{"formula": "cassiterite (stannic oxide)", "case": "tin-site aluminum", "xc": "r2SCAN with HSE06 band edges", "remark": "a further charge may be stable; this method missed its lab check", "q_max (stable charge states) [e]": 1, "minimum stable charge q_min [e]": -1}
{"formula": "EtI adsorbed on diamond(100)-(2×1), with one H on each dimer atom", "case": "coverage 0.99 per nm², intact", "xc": "r2SCAN+rVV10", "shortest non-bonded adsorbate I to surface H distance [angstrom]": 3.19, "largest change in iodine-carbon bond length on adsorption [angstrom]": 0.004, "largest-magnitude change in C-C bond length on adsorption (signed) [angstrom]": -0.001, "largest change in carbon-hydrogen bond length on adsorption [angstrom]": 0.001}
{"formula": "H atom transfer from adsorbed CH2CCH2 to the Al-terminated θ-CuAl2(001) surface, leaving CH2CCH*", "xc": "rev-vdW-DF2", "remark": "not checked against measurements", "energy change of the surface reaction, each species adsorbed on its own [eV]": 0.28}
{"formula": "α-cristobalite SiO2(101) with 4.9 single silanols per nm²", "case": "C atom (in a molecule with no bond to the surface; bonded to H and 2 C) of intact adsorbed hexafluoroacetylacetone (enol), coverage 0.61 per nm²", "xc": "PBEsol ΔSCF on r2SCAN+rVV10 geometries", "remark": "its lab check passed, but had no case like this", "C 1s core ionization energy (relative to the vacuum level of the surface with no adsorbate, calibrated using one experimental peak) [eV]": 291.74}